{"compound": "the fifth transition state in the aqueous cleavage of the Si-N bond of SiF3-N(SiH3)2 (a cluster model of silicon nitride) by water", "system": "2 further explicit waters, in pure water, associative path; at this point: Si-N breaks", "method": "ωB97M-V/SMD//B3LYP-D4", "Si-N Wiberg bond order (bond to the leaving group)": 0.25, "intrinsic atomic orbital charge on the central Si [e]": 2.03, "intrinsic atomic orbital charge on the leaving N [e]": -1.13}
{"compound": "the sixth transition state in the aqueous cleavage of the Si-N bond of Si(OSiH3)2(NH2)-NHSiH3 (a cluster model of silicon oxynitride) by F⁻ with NH4⁺", "system": "3 further explicit waters, etchant at 1 mol/L, its parts already together, associative path; at this point: Si-N breaks", "method": "ωB97M-V/SMD//B3LYP-D4", "Si-N Wiberg bond order (bond to the leaving group)": 0.09, "intrinsic atomic orbital charge on the central Si [e]": 1.86, "intrinsic atomic orbital charge on the leaving N [e]": -1.00}